compound  case  method  remark  ²H QCC (C_Q) [MHz]  EFG asymmetry parameter η
amorphous InGaZnO4  H atom (neighbours Zn at 1.80 Å (which has 3 O), Ga at 1.83 Å (4 O), In at 2.27 Å (5 O); nearest O at 2.53 and 2.53 Å) at an O vacancy holding one H (charge +1; as H on metal; the missing O was bonded to 1 In, 1 Ga and 1 Zn; nearest metals Zn at 1.9 Å, Ga at 2.0 Å, In at 2.2 Å, Ga at 2.6 Å and Ga at 2.9 Å)  LAK on r²SCAN geometries  such values missed their lab check, which had only other elements; a learned potential made the glass  0.040  0.75